Calculated properties

CaZr(AsO4)2 in I-4m2, no. 119 by hybrid DFT (HSE06) → theoretical energy gap 5.74 eV
cesium rubidium samarium fluoride Cs2RbSmF6 in P21/c, no. 14 by hybrid DFT (HSE06) (remark: 4f levels left out) → theoretical energy gap 8.41 eV
intermetallic TiPtCuGa in F-43m, no. 216 by hybrid DFT (HSE06) → theoretical energy gap 0.00 eV
Ga3AsSe3 in Cm, no. 8 by GW (G₀W₀@r²SCAN) → theoretical energy gap 1.62 eV [observed: Ga2.25As0.75Se2.25 (alloy, sphalerite, F-43m): band gap 1.7 eV (conductivity and Hall vs temperature)]
BaWF7 in P21/c by hybrid DFT (HSE06) → theoretical energy gap 2.20 eV
FeNiRh4Al2 in P4/mmm by hybrid DFT (HSE06) → theoretical energy gap 0.00 eV
CdReO4I in C2/m by hybrid DFT (HSE06) → theoretical energy gap 2.99 eV
beta-Cu5O2(SeO3)2Cl2 by DFT (r2SCAN) → theoretical energy gap 0.87 eV